Calculated properties

Crystal, Symmetry, Case, Method, Remark, Result
Ca4IrCu, C2/c, "neutral Cu vacancy, 24-atom cell, from the pure elements", DFT-r2SCAN, -, formation energy 0.14 eV
CaNb3O6, Immm, "Zr substituting for Nb (6-fold site), 1 in 12", DFT-r2SCAN, -, DOS near E_F (about ±0.4 eV) 0.306 states/eV per atom
orthorhombic Ba₂CuO₃, Immm, "N(O) (next to 2 Cu), x_N = 16.7%", MS2, -, DOS near E_F (about ±0.4 eV) 0.305 states/eV per atom
trigonal AlSnO₃ (101̄1), P3̄1m, 10.8 Å thick film, mBEEF, doubtful: it includes the strain energy of another functional's geometry, surface formation energy 1.49 J/m2
orthorhombic Pd₃CuGa₂ (010), Ibam, 19.7 Å thick film, DFT-r2SCAN, -, average distance from each atom to its closest neighbor 2.492 Å; slab thickness between the outermost nuclei 17.32 Å; closest atom–atom distance 2.462 Å
orthorhombic TaWS₄, Pmmn, "two-dimensional crystal, N = 3 layers", DFT-PBEsol, -, WF 5.91 eV
monoclinic CdHg₂Zn₂Te₅, C2, -, PET-OMAD-S (machine-learned potential), -, lowest zone-centre optic mode frequency (negative when imaginary) 27.73 1/cm
orthorhombic Pt₄ZnAu₃, Fmm2, -, DFT-r2SCAN, -, volume 15.9 Å³/atom
famatinite (Cu₃SbS₄), -, "In(Sb), substituted fraction x = 1/4", PET-OMat-S (machine-learned potential), -, substitutional energy -1.02 eV
RhCu8, I4/mmm, "Li substituting for Cu (next to 10 Cu and 2 Rh), 1 in 24", DFT-PBEsol, -, substitutional energy -0.18 eV
monoclinic Mo₂Sb₃, C2/m, "Sn(Sb) (site 3 of 3), substituted fraction x = 1/18", optB88-vdW, doubtful: it includes the strain energy of another functional's geometry, substitutional energy -0.02 eV
tetragonal YPd₅Al₂ (100), I4/mmm, 4.1 Å thick film, MACE-MPA-0 (machine-learned potential), -, surface formation energy 1.34 J/m2